Computed values

formula; system; theory; remark; work function with the adsorbate [eV]
bare TiN (100) substrate; intact adsorbed GaCl3, at a coverage of 0.86/nm²; r²SCAN on r²SCAN+rVV10 geometries; "partly dissociated, with a bond stretched by over 18%; at best metastable, as a reacted form is lower"; 4.33